First-principles data

At the HSE06 hybrid DFT level, AuSbSr2 [Fm-3m] shows a calculated energy band gap of 0.87 eV.
At the MACE-MPA-0 (machine-learned potential) level, Hg2Se3TeZn2 [C2] shows a cell volume per atom of 28.5 Å³/atom.
According to DFT-LDA, Ga4HfW [F-43m] has a density of states within about 0.2 eV of the Fermi energy of 0.632 states/eV per atom.
At the r2SCAN meta-GGA level, ordered GaP0.75Sb0.25 [Amm2] shows a ΔHf of -0.38 eV/atom.
At the evGW@r²SCAN level, As2BaNa4 [R-3m] shows a calculated energy band gap of 1.31 eV.
According to DFT (PBEsol), ordered ScSe0.5Te0.5 [R-3m] (remark: doubtful) has a c-axis resistivity–mean free path product of 53.28 10⁻¹⁶ Ω m².
At the BEEF-vdW level, AsInS [P21/m] (remark: without LO-TO splitting) shows an ω_max(Γ) of 277 cm^-1.
According to r²SCAN+SOC, Ag2BaMg [R-3m] has a cell volume per atom of 28.6 Å³/atom.
At the PBEsol0+SOC level, As2Ga5P2Sb [R3m] (+1% isotropic strain within the (10-10) plane) shows a calculated energy band gap of 0.89 eV.
According to DFT-LDA, CHf2S [R-3m] has a ΔHf of -1.44 eV/atom.
At the HSE06 hybrid DFT level, Mg2Pb2SSe3 [P3m1] shows a ΔHf of -0.88 eV/atom.
According to DFT (PBEsol), Li2PdIn [F-43m] has an electron-phonon resistivity at 300 K of 8.2 micro-ohm cm.